Simulation summary

r2SCAN+D3(BJ) predicts that a 2D slab of gray arsenic [R-3m, rhombohedral] (1 layer thick) has a cleavage energy of 0.34 J/m².

rev-vdW-DF2 predicts that a 2D slab of monoclinic manganese phosphorus trisulfide [C2/m, monoclinic] (1 layer thick) (remark: not the ground state) has a cleavage energy of 0.29 J/m².

LDA predicts that a 2D slab of 2H-lanthanum dibromide (1 layer thick) has a cleavage energy of 0.15 J/m².

revPBE+D3(BJ) gives a sheet of CdCl2 [R-3m] (3 layers) a cleavage energy of 0.29 J/m².

PBE+D3(BJ) predicts that a 2D slab of trigonal ordered PtSe0.25S1.75 [P3m1, trigonal] (1 layer thick) has a cleavage energy of 0.58 J/m².

SevenNet-0+D3(BJ) (machine-learned potential) predicts that a 2D slab of tetragonal zinc iodide [P4_2/nmc, tetragonal] (layer count 3) has a cleavage energy of 0.22 J/m².

PBE+D3(BJ) gives a 2D slab of monoclinic ordered Zr0.5Ti0.5SSe [Pm, monoclinic] (1 layer thick) a cleavage energy of 0.48 J/m².

LDA predicts that a 2D slab of orthorhombic carbon [Fmmm, orthorhombic] (layer count 2) has a cleavage energy of 0.13 J/m².